Computed values

Within GGA-PBEsol, ordered In₀.₈Ga₀.₂As₀.₈Sb₀.₂ in I-4m2 ((001) in-plane biaxial strain of +1.5%, no out-of-plane cell relaxation) (remark: without LO-TO splitting) is found to have a highest optical phonon frequency at Γ of 225 cm-1.
Within r2SCAN-L, VCa₃O₄ in Cmmm (remark: not the ground state) is found to have a magnetization M of 0.4 Bohr magnetons per atom.
Mg3ZnO4 in R-3m was studied in LDA, where its mean atomic volume equals 9 Å^3/atom.
Within GGA-PBEsol, BeMgCd2Se4 in P-42m is found to have a theoretical electronic band gap of 1.5 eV.
LuFrS₂ in P6₃/mmc was studied in PET-MAD-S 1.6+D3(BJ) (machine-learned potential), where its mean atomic volume equals 28 Å^3/atom.
Within GGA-PBEsol, wurtzite-stannite ZnAg₂SiS₄ ((001)-plane biaxial strain: -1%) (remark: without LO-TO splitting) is found to have a highest optical phonon frequency at Γ of 525 cm-1.
Al₄Ir₆VTa in I4/mmm was studied in rMS-RPBEl, where its electronic density of states near the Fermi level (within about 0.4 eV) equals 0.365 states/eV per atom.
In₂Bi₂S₅O in P1 was studied in r²SCAN, where its lowest zone-centre optic mode frequency (negative when imaginary) equals 44.41 cm-1, its ⟨ε∞⟩ equals 8.898 and its directionally averaged long-wavelength refractive index equals 2.983.
Within HSE, Cs4H4S2TeSe in Cm is found to have a density of 3.146 g cm⁻³, a mean distance to the closest neighbouring atom of 2.092 Å, a lattice parameter a of 10.10 Å, a unit-cell parameter b of 11.34 Å, a c-axis lattice parameter of 8.266 Å and a cell angle beta (conventional cell) of 115.9 deg.
TaNb2Mo2Rh in I4mm (at 12 GPa) was studied in LDA, where its electronic density of states near the Fermi level (within about 0.4 eV) equals 0.674 states/eV per atom.
Within HSE, SnCoF₆ in R-3 is found to have a lowest zone-centre optic mode frequency (negative when imaginary) of 86.07 cm-1.
Within PET-MAD-S 1.6 (machine-learned potential), Al₂Ga₂N₃As in P3m1 ((0001) in-plane biaxial strain of +3%, no out-of-plane cell relaxation) is found to have an energy relative to the unstrained structure of 23.45 meV atom⁻¹ and an average in-plane stress (σxx + σyy)/2 (tensile > 0) of 8.998 GPa.
Within PET-OMat-S (machine-learned potential), InCuNiNb in F-43m is found to have a ΔHf of -0.1 eV/atom.
Within HSE, Zr₃Sc in P4/mmm (cell parameters taken from YZr₃) (remark: without LO-TO splitting) is found to have a highest optical phonon frequency at Γ of 155 cm-1.
Within r²SCAN, CuNb2S5O in P1 (+4.5% uniaxial strain along [010], other dimensions held) is found to have a mean distance to the closest neighbouring atom of 2.179 Å and a maximum first-shell bond length around oxygen of 2.031 Å.
Within HSE, BiInO₄ in Cmmm ((001) in-plane biaxial strain of +1.5%, no out-of-plane cell relaxation) is found to have a theoretical electronic band gap of 0.8 eV.